Computed values

Q: What does DFT (r2SCAN) give for C on Ga's site at the Ga core of the 90° Shockley partial in GaAs [F-43m] (Burgers vector 1/6⟨112⟩, line along ⟨110⟩, glide plane (111), core structure: glide set, with the double-period reconstruction, one defect per 16.0 Å of line)?
A: The nearest-neighbour distance of C in the bulk, charge state +1 is 2.11 Å and the Löwdin partial charge of C in the bulk for the +1 charge state is -0.46 e.